Fe3Si in Fm-3m
functional: r²SCAN
net spin moment: 1.67 μB per atom
observed: saturation moment per atom = 1.2 μB (DO3, extrapolated to 0 K)

TiMoS2Te2 in P-6m2
functional: LDA
net spin moment: 0.00 μB per atom

Pd3PtNi8 in C2/m
functional: r²SCAN
net spin moment: 0.65 μB per atom

Hf3Mo2CrN6 in P3m1, +2% uniaxial strain along [11-20]
functional: PBEsol
remark: not the ground state
net spin moment: 0.17 μB per atom

CoRhAl in Pmmm
functional: PBEsol
net spin moment: 0.67 μB per atom

MnCoPt3Pd3 in P-4m2, -2.4% uniaxial strain along [001]
functional: PBEsol
net spin moment: 0.94 μB per atom

NiPO3, nanosheet
functional: HSE06
remark: not the ground state
net spin moment: 0.40 μB per atom

H2MnFeO4 in Pmc21, at 6 GPa
functional: SCAN
net spin moment: 0.12 μB per atom

Fe2CrO4 in C2/c, on the lattice of Mn2CrO4
functional: r²SCAN
net spin moment: 0.44 μB per atom
observed: unstrained Fe2CrO4 (spinel, Fd-3m): saturation moment per atom = 0.343 μB (4 K)

K2CoPdF6 in P4/mmm, on the lattice of K2CoNiF6
functional: WC
remark: doubtful: a missing or small moment may come from starting with too little spin, or none
net spin moment: 0.25 μB per atom

Sc3FeC4 in Immm
functional: LDA
net spin moment: 0.05 μB per atom

EuBi2O4Cl in P4/mmm
functional: PBE
net spin moment: 0.75 μB per atom

CuMnPO4 in Cmcm
functional: PBE+U
net spin moment: 0.00 μB per atom

MoMnZnAl9 in P-6m2
functional: PBE
net spin moment: 0.11 μB per atom

BaSrMn2O6 in P-6m2, spins ferromagnetic
functional: PBEsol
net spin moment: 0.60 μB per atom

SrVS3 in P63/mmc
functional: PBE
net spin moment: 0.15 μB per atom

BaMnSb2 in I4/mmm, +1.5% uniaxial strain along [110]
functional: r²SCAN
net spin moment: 0.00 μB per atom

thortveitite-type Mn2P2O7, +1% biaxial strain in the (100) plane, other dimensions held
functional: AM05
net spin moment: 0.91 μB per atom

Na2Mn3TaO8 in R-3m
functional: RPBE+U
remark: not the ground state
net spin moment: 0.86 μB per atom

PtCo3GeS2 in R-3m
functional: PBEsol
net spin moment: 0.37 μB per atom

Fe3In2 in R-3m
functional: PBEsol
net spin moment: 1.26 μB per atom

La2MoN2O2 in P-6m2, at 10 GPa
functional: LAK
net spin moment: 0.18 μB per atom

Fe2Co3PdNi2 in Pmm2
functional: PBE
net spin moment: 1.51 μB per atom

HfVCl8 in P2
functional: LDA
net spin moment: 0.10 μB per atom